Computed values

decomposition of HCOOH* to COOH* + H* on the (0001) surface of ruthenium precovered with ethylbenzene at 1.3 molecules per square nanometer, 1.59 nm² cell, PhEt: ethylbenzene by RPBE//rev-vdW-DF2 (remark: any barrier to entering the layer is left out) => transition-state energy referenced to the vapour-phase reactant 0.84 eV
dissociation step *Al(CH3)3 → *Al(CH3)2 + *CH3 on Br/Mo(110) with 5.3 Br atoms per nm² already on the surface, simulation cell of 1.12 nm² in the surface plane by r2SCAN+rVV10//rev-vdW-DF2 (remark: the same calculation in rev-vdW-DF2 missed its lab check on clean surfaces' barriers; the layer rearranges into a higher form than its reference, and a lower one may exist) => transition-state energy referenced to the vapour-phase reactant -1.09 eV
dissociation of adsorbed Si2H6 into 2 adsorbed SiH3 on Rh(111) at a Cl precoverage of 6.0 nm⁻², simulation cell of 1.01 nm² in the surface plane by rev-vdW-DF2 (remark: this method missed its lab check on clean surfaces' barriers; the path may rise further; only an estimate, as no saddle converged; further bonds break past the saddle) => transition-state energy referenced to the vapour-phase reactant -0.32 eV